Simulation summary

With PBEsol on rescaled r²SCAN geometries, we obtain for a free-standing 0.73 nm thick (100) film of PtAl (space group P213, cubic) (6 atomic layers, both faces Al/Pt-terminated and cut 0.92 Å above the next Al/Pt layer, with 4.2 H atoms/nm² adsorbed in an ordered layer on the top face, 300 K, current along the less conductive in-plane <100> axis) (remark: not checked against measurements) a ballistic Landauer conductance per unit width at μ − EF = -0.2 eV of 3.25 G₀/nm, a ballistic Landauer conductance per unit width at μ − EF = -0.1 eV of 2.93 G₀/nm, a ballistic Landauer conductance per unit width at μ − EF = +0.1 eV of 4.24 G₀/nm and a ballistic Landauer conductance per unit width at μ − EF = +0.2 eV of 4.61 G₀/nm.

Calculations on W-doped rutile GeO2 (P42/mnm) with 2.08% of the Ge sites substituted (7.5×10²⁰ cm⁻³) (periodic array of neutral dopants, at the undoped r2SCAN lattice, site symmetry mmm) with r2SCAN (remark: not checked against measurements; another form is close in energy, and other methods may prefer it) yield a mean NN distance dNN of W of 1.986 Å, a minimum nearest-neighbour distance of W of 1.966 Å, a maximum nearest-neighbour distance of W of 1.996 Å, a W offset from the regular lattice position of 0.00 Å, a total magnetization per dopant atom of 1.93 μ_B and a ⟨dNN⟩ of the replaced atom in the pure host of 1.888 Å.